Computed values

When In$_{2}$ClI (P4/mmm, tetragonal) is calculated with GGA-PBE, the lowest optical phonon frequency at Γ (imaginary shown as negative) is -55.51 cm^-1. We ran r²SCAN on a nanosheet of NbReS$_{4}$ (+0.8% biaxial strain in its plane) and found that its E$_{vac}$ − E$_{VBM}$ is 5.87 eV.